DFT results

Within r2SCAN+rVV10 on rescaled rev-vdW-DF2 geometries, an atomic F adlayer on the Co/Si-terminated CoSi$_2$(110) surface (θ_F = 9.9 atoms/nm²) (remark: the same calculation in rev-vdW-DF2 missed its lab check on pure metals; the layer reconstructs the surface, and other reconstructions may be lower; metastable, as a structure with a displaced host atom lies lower) is found to have an average adsorption energy per F atom relative to HF(g) − ½ H$_2$(g), negative if exothermic of -1.18 eV.

Within RPBE on rescaled rev-vdW-DF2 geometries, a layer of atomic F on the Ru/Si-terminated CsCl-type RuSi(110) surface (θ_F = 9.6 atoms/nm²) (remark: the same calculation in rev-vdW-DF2 missed its lab check on pure metals; metastable, as a structure with another adatom moved lies lower) is found to have an average adsorption energy per F atom relative to HF(g) − ½ H$_2$(g), negative if exothermic of -0.40 eV.